Computed values

zinc blende CdS (F-43m), argon in an interstitial position (Ar_{i})
functional: DFT-HSE06
remark: a lower state may be missing; this method missed its lab check
stable dopant charge state q (the only one): 0.00 e

Ga2O3 in the amorphous phase, Ga atom (bonded to 5 O; 2.91 Å from the defect) at an O vacancy holding one H (charge -1; as H on metal; the missing O was bonded to 3 Ga; nearest metals Ga at 2.0 Å, Ga at 2.0 Å, Ga at 2.6 Å, Ga at 2.7 Å and Ga at 3.0 Å)
functional: LAK on r2SCAN geometries
remark: such values missed their lab check; a learned potential made the glass; metals trap two of the electrons
NQCC C_Q for Ga-71: 12.7 MHz

monoclinic HfO2 (P21/c), Si on Hf's site next to W on Hf's site, net spin 0 μB at charge +2 and 1 μB at charge +1
functional: DFT-HSE06
total mass-weighted distortion ΔQ (+2/+1): 1.56 amu^½ Å
max. atomic displacement, +2/+1: 0.11 Å

In2O3 in the amorphous phase, O atom (bonded to 4 In at 2.12 to 2.17 Å), melt-quench model no. 6, without defects
functional: DFT-r2SCAN
remark: such values missed their lab check; a learned potential made the glass; the sign means little, as η is near 1
electric quadrupole coupling constant C_Q of the O-17 nucleus: -1.74 MHz
η_Q: 0.98

vapor-phase conversion of Pt(CH3)2(CO)2 into Pt(SiH3)2(CH3)2(CO)2 via Si2H6 oxidative addition
functional: ωB97M-V//ωB97X-D3(BJ)
remark: this method missed its lab check on transition metals' reaction enthalpies
ΔH_rxn at 298 K: -29.7 kJ/mol
Gibbs free energy change for the reaction at 100 °C and 1 bar: 36.0 kJ/mol
Gibbs free energy change for the reaction at 200 °C and 1 bar: 54.2 kJ/mol
Gibbs free energy change for the reaction at 300 °C and 1 bar: 72.2 kJ/mol
Gibbs free energy change for the reaction at 400 °C and 1 bar: 90.2 kJ/mol

amorphous phase of In-Ga-Zn-O with 1:3:6 cation stoichiometry, Zn atom (bonded to 5 O; 3.63 Å from the defect) at an O vacancy holding one H (charge -1; as H on metal; the missing O was bonded to 1 Ga and 3 Zn; nearest metals Zn at 1.9 Å, Zn at 2.0 Å, Ga at 2.1 Å, Zn at 2.7 Å and Ga at 2.8 Å)
functional: LAK on r2SCAN geometries
remark: such values missed their lab check; a learned potential made the glass; metals trap two of the electrons, and in HSE06 such forms are almost never as stable as charge +1
electric quadrupole interaction constant C_Q(⁶⁷Zn): 18.6 MHz

reaction Ru(acac)3* → Ru(acac)2* + acac* on Al-terminated RuAl(100) precovered with 2.5 CH3 per nm², 1.61 nm² cell, acac: acetylacetonate
functional: r2SCAN+rVV10//rev-vdW-DF2
remark: the same calculation in rev-vdW-DF2 missed its lab check on clean surfaces' barriers; any barrier to entering the layer is left out; DFT didn't follow the whole path
E_TS − E(gas-phase reactant): -3.45 eV

aqueous [Pt(C2H3O2)2(H2O)2] complex, square planar, singlet, ligand bound by 2 carboxyl O; ligand, in any protonation state: acetate
functional: B3LYP-D4/C-PCM with 12 explicit outer waters
d_av(Pt–O_carboxyl): 2.027 Å
Pt–water bond distance (avg.): 2.046 Å
no. of H-bonds donated to outer H₂O: 2
number of H-bonds accepted from outer-shell waters: 4

reaction MoO2(acac)2* → MoO2(acac)* + acac* on Mo(321), acac: acetylacetonate
functional: optB88-vdW//rev-vdW-DF2
remark: this method puts whole depositions too far uphill
energy change of the surface reaction, each species adsorbed on its own: -1.71 eV

Ni3Si (Pm-3m), beryllium diffusion via vacancies, on the Ni sublattice, in a pair with one Ni vacancy
functional: DFT-r2SCAN
remark: this method missed its lab check; an upper bound
Q at fixed vacancy concentration: 1.08 eV

Ge(001)-(2×1):H surface, apart from the reacting sites, reaction F* + H* → HF(g) (recombinative desorption) at the two atoms of one dimer (Ge-F and Ge-H), lateral cell area of 2.56 nm²
functional: HSE06-D3(BJ)//r2SCAN+rVV10
remark: not checked against measurements
energy of reaction to the separated products: 1.63 eV
energy of reaction to the adsorbed products (desorption not included): 1.36 eV
desorption energy E_des (gaseous product): 0.27 eV

a single Cu adatom on Au(111) under 3% of biaxial tension
functional: r2SCAN+rVV10
remark: not checked against measurements
hopping barrier along the easiest diffusion direction: 0.108 eV
barrier for replacement of a surface-layer atom by the adatom (exchange process): 0.460 eV

one Ne atom on free-standing graphene with a trivacancy, at the transition state for passing through
functional: r2SCAN+rVV10
ω_max of the guest (harmonic, fixed sheet): 474 cm⁻¹
wavenumber of the guest's 2nd highest vibration in the harmonic approximation (sheet immobilised): 309 cm⁻¹
imaginary frequency ν_i of the reaction-coordinate mode (fixed membrane): 217 cm⁻¹

the reaction H2* → 2 H* on Ru(10-15) precovered with 2.4 acac per nm², 1.69 nm² cell, acac: acetylacetonate
functional: RPBE//rev-vdW-DF2
remark: the top lies below the separated reactants or products
reverse activation barrier from the separately adsorbed products: 0.64 eV
E_TS − E(gas-phase reactant): -0.19 eV

GaAs(110), with one OH on each top Ga and one H on each top As, recoil ejection of OH from the surface, kick along the outward normal to the group OH as a whole, which has 1 O-Ga bond to the surface and whose O lies 0.49 Å below the highest atom, 1.35 nm² cell at 0 K
functional: r2SCAN+rVV10 on r2SCAN geometries
remark: not checked against measurements
ΔE for removal of neutral OH to infinity (all atoms frozen): 4.30 eV

Ge-Ge scission by HF2⁻(aq) (Ge model cluster: GeH2(GeH3)-GeH3), 2 extra explicit H2O, [etchant] = 1 M, direct route, no adduct
functional: r2SCAN-D4/SMD//B3LYP-D4
remark: this method missed its lab check
free energy of the pre-reaction complex with respect to the isolated reactants at 25 °C: 28.3 kJ/mol
Gibbs energy of the transition state relative to the separated reactants (2 Ge-F bonds form, Ge-Ge breaks and H transfer, 25 °C): 150.8 kJ/mol
G(product complex) − G(separated reactants) at 25 °C: 40.0 kJ/mol

HfSiO4-on-silicon system with (001) substrate orientation, Si atom (bonded to 1 O at 1.78 Å and 2 Si at 2.36 to 2.37 Å; 0.0 Å from the defect's centre; 0.3 Å into the Si from the interface) at a Si dangling bond (backed by two Si and one O) (charge -1; 0.3 Å into the Si from the interface) in a stack
functional: HSE06 ΔSCF
remark: atoms' shifts narrowly missed their lab check; one small model of the interface; the frozen core made Si's shifts 12% too large in test molecules
Si 2p CLS vs. the same atom with the defect absent: -1.49 eV

Na/F co-doped CaTiO3 perovskite (1 Na replacing Ca and 1 F replacing O per 8 f.u.), stress-free Pm cell, most stable ordering found, pseudocubic frame with a ≤ b ≤ c, single-domain state at 0 K, strain held fixed
functional: DFT-PBEsol
remark: the same calculation in r2SCAN+rVV10 missed its lab check; the perovskite cell's tilts and polarity may come from its cation order; the cell is polar, so this may be a frozen ferroelectric's response; r2SCAN+rVV10 overestimates undoped CaTiO3's permittivity
dielectric constant along b between fields of ±1 MV/cm: 142
P(1 MV/cm) − P(0) along b: 12.49 μC/cm2
stored energy density at 1 MV/cm along the b axis: 4.63 J/cm³

gas-phase reaction of HfI4 with (CH3)3CNH2 to form Hf((CH3)3CNH)I3 by proton transfer and HI elimination
functional: transition-state theory with Eckart tunneling on ωB97M-V//ωB97X-D3(BJ)
remark: this method missed its lab check on rates
log10 of the reaction efficiency k/k_coll at 100 °C in the high-pressure limit: -12.5
log10 of the reaction efficiency k/k_coll at 200 °C in the high-pressure limit: -11.1
log10 of the reaction efficiency k/k_coll at 300 °C in the high-pressure limit: -10.1
log10 of the reaction efficiency k/k_coll at 400 °C in the high-pressure limit: -9.4

In2O3:Hf (Ia-3, [Hf] = 4.8×10²⁰ cm⁻³, 1.56% of In sites), ordered neutral dopants, site CN = 6 (O neighbors), undoped-host lattice (r2SCAN), site sym. 2, w/o SOC
functional: LAK on r2SCAN geometries
remark: the same calculation in HSE06 missed its lab check; another form is close in energy, and other methods may prefer it
ΔE_BM (pristine host, rigid-band model, equal electron density): 0.821 eV
electron effective mass from the plasma frequency (undoped host, rigid bands, same n): 0.335 m_0
unscreened free-carrier plasma energy from rigid filling of the undoped host's conduction bands to the same electron concentration: 1.40 eV

4H-SiC (P63mc), N on C's site next to interstitial N, on the quasi-cubic site of C, net spin 1 μB at charge +1 and 0 μB at charge 0, in a metastable form at charge 0
functional: DFT-r2SCAN
remark: it has rearranged away from the named sites; such energies were too low in their lab check
vertical emission energy for radiative capture of an electron by the defect in charge state +1: 0.50 eV
E_opt (vertical), electron photoionization to the conduction band from charge 0: 2.52 eV
vertical emission energy for recombination of a valence band hole with the defect in charge state 0: 0.09 eV
Franck-Condon photoionization energy for hole release from charge +1: 2.11 eV

monoclinic ZrO2, complex formed by hydrogen in an interstitial position and niobium at the zirconium position (H_{i}–Nb_{Zr}), charge -1, spin 1/2, about C1 symmetry, nucleus: O with 3 Zr at 2.15 to 2.20 Å, 1 H at 2.26 Å and 1 Nb at 2.26 Å, 2.26 Å from the atom with the most spin
functional: DFT-HSE06
remark: the sign means little, as η is near 1
quadrupolar coupling constant χ of oxygen-17: 0.90 MHz
quadrupolar asymmetry parameter η_Q: 0.96

the reaction Ni(acac)2* → Ni(CH3C(O)CHC(CH2)O)(acac)* + H* on Ni/Si-terminated NiSi(111) precovered with 1.3 acac per nm², 1.54 nm² cell, acac: acetylacetonate
functional: rev-vdW-DF2
remark: this method missed its lab check on clean surfaces' barriers
reaction barrier measured from the adsorbed reactant: 1.16 eV
E_TS − E(gas-phase reactant): -0.60 eV

amorphous In-Ga-Zn oxide (In:Ga:Zn = 2:1:1), In atom (bonded to 5 O; to 6 O without the defect; 2.85 Å from the defect) at interstitial H (charge -1; as a hydroxyl; nearest metals In at 2.4 Å, Ga at 2.5 Å, In at 2.8 Å, In at 2.8 Å and In at 3.2 Å)
functional: HSE06 on r2SCAN geometries
remark: such values missed their lab check, which had only other elements; a learned potential made the glass; it may ionize in a larger cell; metals trap two of the electrons, and in HSE06 such forms are almost never as stable as charge +1; includes a lasting rearrangement of the glass
quadrupole coupling constant C_Q of ¹¹⁵In: -285 MHz